DFT results

According to r2SCAN+D4, GaGeSe (R-3m) has a theoretical density of 5.07 g/cc and a formation energy with respect to competing phases of 8 meV/atom.

According to r2SCAN+rVV10, Ag16Hg8Sn7VSe8S24 (Cm) has a theoretical density of 5.89 g/cc, a formation energy with respect to competing phases of 42 meV/atom and a cohesive energy Ec of 3.13 eV atom⁻¹.

At the r²SCAN level, BiScO4 (Cmmm) shows a theoretical density of 6.83 g/cc, a formation energy with respect to competing phases of 22 meV/atom and a cohesive energy Ec of 5.08 eV atom⁻¹.

According to r2SCAN+rVV10, ThGeTe (I4/mmm) has a theoretical density of 8.84 g/cc, a formation energy with respect to competing phases of 9 meV/atom, a cohesive energy Ec of 5.46 eV atom⁻¹ and a N(EF) of 0.20 per eV per atom. In experiments on ThGeTe (tetragonal), the density is 8.97 g/cm³ (powder, X-ray density).

According to r²SCAN, paraelectric LN has a theoretical density of 4.62 g/cc, a formation energy with respect to competing phases of 32 meV/atom and a cohesive energy Ec of 6.07 eV atom⁻¹. In the lab, LiNbO3 (point group 3m, R3c) shows a density of 4.7 g/cm³ (single crystal).

According to HSE06, Sr24MgIr7O48 (P-1) has a theoretical density of 6.20 g/cc and a formation energy with respect to competing phases of 53 meV/atom.

According to r2SCAN+rVV10, Li2SnTeO6 (Pnn2) has a theoretical density of 5.48 g/cc, a formation energy with respect to competing phases of -12 meV/atom and a cohesive energy Ec of 4.44 eV atom⁻¹.

At the r²SCAN level, La3Mo2N6 (I4/mmm) shows a theoretical density of 7.19 g/cc, a formation energy with respect to competing phases of 50 meV/atom, a cohesive energy Ec of 5.96 eV atom⁻¹ and a N(EF) of 0.38 per eV per atom.

At the r²SCAN level, STO (R-3) shows a theoretical density of 4.61 g/cc, a formation energy with respect to competing phases of 126 meV/atom and a cohesive energy Ec of 6.33 eV atom⁻¹. Experiment gives SrTiO3 (Pm-3m) a density of 5.13 g/cm³ (synthetic).

According to r²SCAN, La2Pt6Sn (R-3m) (spin-paired calculation) has a theoretical density of 14.55 g/cc, a cohesive energy Ec of 5.95 eV atom⁻¹ and a N(EF) of 0.494 per eV per atom.

According to r²SCAN, MnIr2 (Cmcm) has a theoretical density of 17.57 g/cc, a formation energy with respect to competing phases of 12 meV/atom, a cohesive energy Ec of 6.14 eV atom⁻¹ and a N(EF) of 0.56 per eV per atom.

At the GGA-PBEsol level, pyrochlore samarium dititanate shows a theoretical density of 6.39 g/cc.